{"formula": "W on Si's site near the interface of SiO2 on Si(001) (model 3)", "case": "distance to interface 2 = 1.4 Å, in a-SiO₂, O coordination number 4", "xc": "DFT-r2SCAN", "remark": "one site in one model; shallow levels aren't counted", "stable charge across the gap of Si [e]": 0.00}
{"formula": "Si on Hf's site near the interface of HfO2/SiO2 on Si(001)", "case": "d = 0.2 Å into a-SiO₂ from the second SiO₂–HfO₂ interface (#3), 6 O nearest neighbours", "xc": "TASK", "remark": "one site in one model; shallow levels aren't counted", "stable charge across the gap of Si [e]": 0.00}
{"formula": "N vacancy with added H near the Si₂N₂O/Si(001) interface", "case": "in the silicon, 0.2 Å away from interface 1", "xc": "TASK", "remark": "one site in one model; shallow levels aren't counted; the defect moves or rebonds away from this site; includes a wider rearrangement of the stack", "stable charge across the gap of Si [e]": 0.00}